Simulation summary

Within r2SCAN+rVV10, R-stacked bilayer H-MoTe2 in the AbA BcB configuration (at 1 GPa vertical pressure, sites listed from the bottom up, capitals for anions) (remark: not checked against measurements) is found to have an interlayer electron transfer (bottom to top) of 2.12 ×10¹² cm⁻².
A Si-for-Y substitution in bixbyite yttrium oxide (charge -1, C1 symmetry, local vibrational mode: the highest of 3) was studied in r2SCAN meta-GGA (remark: its lab check passed, but had no case like this), where its mode frequency (harmonic) equals 759 cm⁻¹ and its harmonic frequency with the defect's ²⁸Si replaced by ³⁰Si equals 750 cm⁻¹.
An In atom (bonded to 5 O and 1 H; to 6 O without the defect; 1.84 Å from the defect) at an O vacancy holding one H (charge -1; as H on metal; the missing O was bonded to 1 In and 3 Zn; nearest metals Zn at 1.6 Å, Zn at 1.8 Å, In at 2.0 Å, Zn at 2.2 Å and Zn at 3.1 Å) in amorphous In-Ga-Zn oxide (In:Ga:Zn = 5:1:6) was studied in HSE06 on r2SCAN geometries (remark: such values missed their lab check, which had only other elements; a learned potential made the glass; it may ionize in a larger cell; metals trap two of the electrons, and in HSE06 such forms are almost never as stable as charge +1), where its ¹¹⁵In quadrupolar coupling constant C_Q equals 119 MHz.
Within ωB97X-D3(BJ), gaseous IrCl(PF3)2⁺ (doublet, cation of: chlorobis(trifluorophosphine)iridium) is found to have an Ir–Cl interatomic distance of 2.195 angstrom, a shortest distance from the central iridium atom to a ligand phosphorus atom of 2.137 angstrom, a longest centre–ligand distance r_max(Ir–P) of 2.227 angstrom, a smallest Cl–Ir–P bond angle of 105 °, a largest Cl–Ir–P bond angle of 152 ° and a P–Ir–P interatomic angle of 90 °.
Within HSE06 hybrid DFT, LaNi2In in Pmma (r2SCAN structure, axes b < a < c) is found to have a resistivity–mean free path product for transport along a, constant-λ approximation of 18.1 ×10⁻¹⁶ Ω m², a ρλ along the b axis at constant λ of 15.2 ×10⁻¹⁶ Ω m², a ρ₀λ product along c (constant mean free path approximation) of 21.5 ×10⁻¹⁶ Ω m² and a resistivity-mean free path product ρλ in the constant-λ approximation (from the orientationally averaged conductivity) of 17.9 ×10⁻¹⁶ Ω m².
an isolated pair of neutral Xe atoms (lowest electronic state found, spin-unrestricted) was studied in scalar-relativistic r2SCAN (remark: spin-contaminated, so the true ground state's may differ), where its net unpaired electron count at an internuclear distance of 0.6 Å equals 2.
A S-for-O substitution in monoclinic hafnium oxide (charge +2, on the O site with 3 Hf at 2.04 to 2.14 Å, atom: O with 1 S at 1.72 Å and 3 Hf at 2.15 to 2.27 Å, 1.7 Å from the defect) was studied in PBEsol ΔSCF on r2SCAN geometries (remark: such values missed their lab check), where its ΔE_B(O 1s) relative to the same site in the perfect lattice equals 2.40 eV and its O 1s BE shift referenced to the mean over O sites in the pristine host equals 2.16 eV.
Within ωB97X-D3(BJ), gaseous AsBr⁺ (doublet, cation of: arsenic monobromide) is found to have a zero-point energy of 0.025 eV and a vibrational wavenumber in the harmonic approximation of 409 cm⁻¹.
Mo adatom on free-standing single-layer 1H-MoS2 under 6% biaxial tensile strain, with one S vacancy in the top face and one in the bottom face as close as possible (relaxed adsorption geometry) was studied in r2SCAN+rVV10 (remark: this method missed its lab check), where its normal distance to the central plane of the 2D layer equals 1.27 angstrom.
A Ga atom (neighbours O at 1.83, 1.83 and 1.84 Å; H at 1.64 Å; nearest metal Zn at 2.93 Å; 1.64 Å from the defect) at an O vacancy holding one H (charge +1; as H on metal; the missing O was bonded to 1 Ga and 3 Zn; nearest metals Ga at 1.8 Å, Zn at 2.1 Å, Zn at 2.3 Å, Zn at 2.8 Å and Zn at 2.9 Å) in amorphous InGaZnO4 (cooled at 270 K/ps) was studied in LAK ΔSCF on r2SCAN geometries (remark: not checked against measurements; a learned potential made the glass; without the cell's charged background, about 0.2 eV higher per unit of positive charge), where its core-electron binding energy shift ΔCEBE of Ga 2p from the Ga mean in the defect-free film equals -0.17 eV.
gaseous AsH2(OEt) (name: ethoxyarsine) was studied in ωB97X-D3(BJ), where its As partial atomic charge (Hirshfeld) equals 0.22 e, its q_Hirshfeld of each terminal H on the central As equals -0.03 e and its net charge on the OC2H5 ligand from Hirshfeld population analysis equals -0.17 e.
a single gas-phase pair of neutral Rb and Zr atoms (energies in the center-of-mass system, classical scattering by the repulsive branch of the lowest state identified) was studied in scalar-relativistic CCSD(T) (remark: not checked against measurements), where its transport cross-section σ_tr at E = 100 eV equals 5.14 Å², its transport cross-section σ_tr at E = 300 eV equals 3.12 Å², its transport cross-section σ_tr at E = 1000 eV equals 1.61 Å² and its transport cross-section σ_tr at E = 3000 eV equals 0.839 Å².